Calculated properties

single W adatom on one pseudomorphic layer of Ir grown on Ru(0001) | transition-state theory on r²SCAN+rVV10 (remark: not checked against measurements; the added element's arrangement is assumed) | rate per path of hopping in the easiest direction (25 °C): 5.2 s⁻¹ | rate per path of hopping in the easiest direction (100 °C): 1200 s⁻¹ | rate per path of hopping in the easiest direction (250 °C): 600000 s⁻¹ | rate per path of hopping in the easiest direction (400 °C): 1.9e+07 s⁻¹
amorphous InGaZnO4 with a low mass density of 5.53 g cm⁻³, In atom (neighbours O at 2.05, 2.06, 2.19, 2.26, 2.30 and 2.52 Å; nearest metal In at 3.10 Å; 4.59 Å from the defect) at an O vacancy (charge +1; the missing O was bonded to 2 In and 1 Ga; nearest metals In at 1.9 Å, In at 2.2 Å, Ga at 2.9 Å, Ga at 3.2 Å and Zn at 3.2 Å) | LAK on r²SCAN geometries (remark: not checked against measurements; a learned potential made the glass; the isotropic part lacks core polarization; this form is never the stable one in HSE06) | isotropic ¹¹⁵In hyperfine coupling: 26.1 MHz | principal ¹¹⁵In hyperfine value (smallest in size): 25.6 MHz | principal ¹¹⁵In hyperfine value (middle in size): 26.0 MHz | principal ¹¹⁵In hyperfine value (largest in size): 26.8 MHz
Ge(100)-(2×1), with one H on each dimer atom, reaction GeH4 → GeH3* + H*, 1.28 nm² cell | HSE06-D3(BJ)//r²SCAN+rVV10 (remark: r2SCAN+rVV10 missed its lab check on barriers) | activation barrier (from the adsorbed state): 1.99 eV | transition-state energy (relative to the separated reactants): 1.67 eV
a-SiO2 with 4.1 OH/nm², reaction O-H* + O-AlMe2* → (O)2AlMe* + CH4 (later ligand exchange; following O-H* + AlMe3 → O-AlMe2* + CH4; the grafted Al is bonded to one O and one OH of the surface), surface cell area 1.45 nm² | rev-vdW-DF2//r²SCAN+rVV10 (remark: r2SCAN+rVV10 missed its lab check on barriers; a higher saddle may lie on the way; one patch of a glass that a learned potential made) | activation barrier: 0.55 eV | reverse barrier (from the adsorbed products): 1.55 eV
diamond cubic silicon [Fd-3m], defect pair of aluminum at a substitutional site and nitrogen at a substitutional site, most favourable atomic arrangement for each defect charge | HSE06 | lowest principal value of the elastic dipole (positive if it expands the crystal) (charge 0): -14.2 eV | middle principal value of the elastic dipole (positive if it expands the crystal) (charge 0): -14.2 eV | highest principal value of the elastic dipole (positive if it expands the crystal) (charge 0): -13.0 eV
monoclinic hafnium oxide [P21/c], defect pair of oxygen-site fluorine and interstitial hydrogen, oxygen site having 4 hafnium neighbours, mean distance 2.20 Å, excess of spin-up over spin-down worth 1 μB at charge -1 and 0 μB at charge -2, charge -1 relaxed to a metastable form | HISS (remark: it has rearranged away from the named sites; one charge is never the lowest (negative U); the host also self-traps holes; such values missed their lab check) | vertical emission energy if radiative (hole capture at charge -2): 4.92 eV
formation of cyclo[C(CCH)CHCHCHCHCH]* and H* from cyclo[C(CHCH)CHCHCHCHCH]* on the Mo(110) facet | harmonic transition-state theory on RPBE//rev-vdW-DF2 | log10 of the forward rate constant in s⁻¹ (200 °C): 8.9 | log10 of the forward rate constant in s⁻¹ (300 °C): 9.7 | log10 of the forward rate constant in s⁻¹ (400 °C): 10.2 | log10 of the backward rate constant in s⁻¹ (300 °C, per site at unit coverages): 3.1
amorphous In-Ga-Zn-O (In:Ga:Zn = 2:3:1), In atom (neighbours O at 2.07, 2.13, 2.16, 2.29, 2.34, 2.35 and 2.63 Å; nearest metal In at 3.20 Å; 5.88 Å from the defect) at an O vacancy (charge +1; the missing O was bonded to 2 In, 1 Ga and 1 Zn; nearest metals Zn at 1.6 Å, In at 1.9 Å, In at 2.4 Å, Ga at 2.6 Å and Ga at 3.7 Å) | r2SCAN (remark: a learned potential made the glass; it may ionize in a larger cell; this form is never the stable one in HSE06) | net s spin on the atom (in its PAW sphere): 0.003 electrons | net p spin on the atom (in its PAW sphere): 0.001 electrons | net d spin on the atom (in its PAW sphere): 0.000 electrons